| Compound | Space group | Functional | ⟨d⟩ from the W site to its 6 NNs [Å] |
|---|---|---|---|
| SnWS3Se | C2/m | r²SCAN+D3(BJ) | 2.457 |